Computed values

With r²SCAN, we obtain for orthorhombic Zr3S4 [Cmmm, #65] a NN Zr–S separation of 2.55 Å.